Computed values

[DFT-PBE] Pb2FeTaO6 in P4/mmm, using the Ba2FeTaO6 cell parameters: average nearest-neighbor distance ⟨dNN⟩ = 2.163 Å, mean distance between the lead site and the 12 closest atoms = 2.922 Å
[HSE06@PBE] marcasite RuP2, uniaxially strained by +1% along [100]: computed direct gap Eg,dir = 1.683 eV
[DFT-PBEsol] CoPd in Pm, [001]–[010] shear strain: +2.25%: average nearest-neighbor distance ⟨dNN⟩ = 2.518 Å, minimum distance from Co to its nearest neighbors = 2.447 Å, maximum distance from Co to its first-shell neighbors = 2.805 Å
[DFT (LDA)] MnFe2Ni5 in C222: average DOS within approximately ±0.2 eV of the Fermi level = 1.100 states/eV per atom, spin polarisation of the electronic states near the Fermi level = -20.91 %, maximum atom-resolved spin moment = 2.588 μ_B